Computed values

Task: estimate the GW (G0W0@PBE) result for anatase (titania) (-2% isotropic strain within the (001) plane).
Answer: computed E$_g$ 3.87 eV
Measurements on unstrained TiO2 (anatase, I41/amd) find a band gap of 3.26 eV.

Task: estimate the PBEsol+DMFT result for CsNbCl$_3$ (P6$_3$/mmc, #194).
Answer: computed E$_g$ 0.00 eV